DFT results

At the PET-OMat-S (machine-learned potential) level, Hf4Pd (I4/mmm) shows a cell volume per atom of 20.7 Å^3/atom.
At the HSE06+D3 level, a nanosheet of BrLuO (bilayer, one layer rotated by 180°, Br directly above O) shows an a of 3.754 Å, a mean nearest-neighbour distance of 2.452 Å, a distance between the outermost atomic planes of 16.61 Å and a distance between the centres of the two layers of 10.01 Å.